{"formula": "Ag2CdZn3Ga2S8", "sg": "P1", "case": "at 6 GPa", "xc": "DFT (LDA)", "theoretical Eg^dir [eV]": 1.723}
{"formula": "VIrRhCo", "sg": "Pmmm", "case": "at 4 GPa", "xc": "DFT-HSE06", "average volume per atom [Å3/atom]": 12}
{"formula": "Cs3TeO3F3", "sg": "R3", "xc": "DFT-r2SCAN", "theoretical VBM–CBM gap [eV]": 3.6}
{"formula": "C4H5Br3O3", "sg": "P-1", "case": "at 6 GPa", "xc": "MS-PBEl", "theoretical Eg^dir [eV]": 3.759}
{"formula": "PbYBa", "sg": "I4/mmm", "xc": "DFT-PBEsol", "formation energy from the elements [eV/atom]": -0.5}
{"formula": "CaTeF6", "sg": "C2/m", "xc": "HSE12", "theoretical VBM–CBM gap [eV]": 6.1}
{"formula": "TlCsF2", "sg": "Amm2", "case": "in the RbTlF2 lattice", "xc": "DFT-HSE06", "average distance from each atom to its closest neighbor [Å]": 2.601, "mean distance between the cesium site and the 5 closest atoms [Å]": 2.877}
{"formula": "Sr4SeTe3", "sg": "Cmmm", "case": "+1.2% uniaxial strain along [100]", "xc": "DFT-HSE06", "cell length a [Å]": 9.442, "unit cell dimension b [Å]": 13.17, "length of lattice vector c [Å]": 4.634, "ρ [g/cc]": 4.680, "average distance from each atom to its closest neighbor [Å]": 3.264, "shortest bond length from Te to its first coordination sphere [Å]": 3.295}